tetragonal Hf5CdSi4 in P4/m, No. 83, middle dopant pair | PBEsol (remark: doubtful) | energy change ΔE on forming the pair from isolated defects -0.227 eV
orthorhombic Ag4Hg2Ge2PS7 in Imm2, No. 44, small pair separation | PET-OMAD-S (machine-learned potential) | energy change ΔE on forming the pair from isolated defects 0.235 eV